First-principles data

[r2SCAN+U+rVV10] V3OF11 (P2_1, No. 4): minimum vanadium–oxygen bond distance d_min = 1.60 Å, minimum vanadium–fluorine bond distance d_min = 1.73 Å
[r2SCAN] La2Co2Ga2N (C2/m): minimum cobalt–nitrogen bond distance d_min = 1.82 Å, minimum cobalt–gallium bond distance d_min = 2.38 Å, minimum lanthanum–nitrogen bond distance d_min = 2.66 Å
[r2SCAN] La21Co8Sn7C12 (Fm-3m, No. 225): minimum cobalt–carbon bond distance d_min = 1.86 Å, minimum lanthanum–carbon bond distance d_min = 2.65 Å, minimum lanthanum–tin bond distance d_min = 3.37 Å
[r2SCAN] Ag2Au3Sn2 (C2/m): Au–Au nearest-neighbor distance = 2.76 Å, minimum gold–tin bond distance d_min = 2.76 Å, minimum silver–gold bond distance d_min = 2.86 Å